- CaRhIn4 intermetallic (space group Pmma): r2SCAN + SOC (remark: The undoped crystal's own electrons and holes change the coefficient by 10 μV/K or more up to 10²⁰ per cm³ at 300 K, up to 10²¹ at 600 K and up to 10²¹ at 900 K, and the second set's often at heavier doping and lower temperature too. Those values hang on the overlap, and on giving electrons and holes the same relaxation time. HSE06 gives these bands no gap) thermoelectric power of the undoped crystal parallel to the c axis at room temperature 1 uV/K, thermoelectric power of the undoped crystal parallel to the c axis at 600 K 1 uV/K, thermoelectric power of the undoped crystal parallel to the c axis at 900 K 2 uV/K
- Nb5Ga13 intermetallic (space group Cmmm): HSE06 + SOC Seebeck coefficient along b at zero doping and T = 300 K 16 uV/K, Seebeck coefficient along b at zero doping and T = 600 K 21 uV/K, Seebeck coefficient along b at zero doping and T = 900 K 25 uV/K
- bismuth palladium oxide Bi2PdO4 (space group P4/ncc): r2SCAN + SOC (remark: The undoped crystal's own electrons and holes change the coefficient by 10 μV/K or more up to 10¹⁹ per cm³ at 300 K, up to 10²⁰ at 600 K and up to 10²⁰ at 900 K, and the second set's often at heavier doping and lower temperature too. Those values hang on the gap, and on giving electrons and holes the same relaxation time. r2SCAN usually makes a gap too narrow. HSE06 gives these bands a gap of 1.43 eV) thermopower S (undoped, T = 300 K) 6 uV/K
- hexagonal-diamond Ge (space group P63/mmc): HSE06 + SOC intrinsic a-axis thermopower at room temperature -229 uV/K, intrinsic a-axis thermopower at 600 K -214 uV/K, intrinsic a-axis thermopower at 900 K -191 uV/K, thermoelectric power of the undoped crystal parallel to the c axis at room temperature 228 uV/K
- ZrSe2 (space group P63mc): r2SCAN + SOC (remark: The undoped crystal's own electrons and holes change the coefficient by 10 μV/K or more up to 10¹⁸ per cm³ at 600 K and up to 10¹⁹ at 900 K, and the second set's often at heavier doping and lower temperature too. Those values hang on the gap, and on giving electrons and holes the same relaxation time. r2SCAN usually makes a gap too narrow. HSE06 gives these bands a gap of 0.92 eV) thermopower S (undoped, T = 300 K) 116 uV/K, thermopower S (undoped, T = 600 K) 11 uV/K, thermopower S (undoped, T = 900 K) -14 uV/K
- yttrium silver tin selenide YAgSn2Se4 (space group P2/m): r2SCAN + SOC (remark: The undoped crystal's own electrons and holes change the coefficient by 10 μV/K or more up to 10¹⁸ per cm³ at 600 K and up to 10¹⁹ at 900 K, and the second set's often at heavier doping and lower temperature too. Those values hang on the gap, and on giving electrons and holes the same relaxation time. r2SCAN usually makes a gap too narrow. HSE06 gives these bands a gap of 0.90 eV) thermopower S (undoped, T = 300 K) 77 uV/K
- Ca2Ba2Sb2S (space group I4/mmm): r2SCAN + SOC (remark: The undoped crystal's own electrons and holes change the coefficient by 10 μV/K or more up to 10¹⁸ per cm³ at 900 K, and the second set's often at heavier doping and lower temperature too. Those values hang on the gap, and on giving electrons and holes the same relaxation time. r2SCAN usually makes a gap too narrow. HSE06 gives these bands a gap of 0.88 eV) thermopower S (undoped, T = 300 K) -85 uV/K, thermopower S (undoped, T = 600 K) -113 uV/K
- bismuth telluride Bi8Te9 (space group R-3m): HSE06 + SOC thermoelectric power of the undoped crystal parallel to the c axis at room temperature -36 uV/K, thermoelectric power of the undoped crystal parallel to the c axis at 600 K -60 uV/K